With r2SCAN+D3(BJ), we obtain for an isolated sheet of NbSn3S8 (C2/m, no. 12) (2L) a mean distance to the nearest neighbour of 2.514 Å, a height between the outermost atoms of 9.082 Å and a mean spacing of the layers of 5.897 Å.

With PBEsol+D3, we obtain for Ca2ZnNAs(100) (P21/m, no. 11) (film 6.3 angstroms in thickness) (remark: doubtful: it includes the strain energy of another functional's geometry) a surface energy of 1.04 J/m².